{"compound": "AlF adsorbed on Mo(111)", "method": "r²SCAN+rVV10//rev-vdW-DF2", "remark": "the same calculation in rev-vdW-DF2 missed its lab check on binding energies", "harmonic Gibbs free energy of adsorption at 10 Pa and 200 °C [eV]": -2.52, "harmonic Gibbs free energy of adsorption at 10 Pa and 300 °C [eV]": -2.28, "harmonic Gibbs free energy of adsorption at 10 Pa and 400 °C [eV]": -2.04}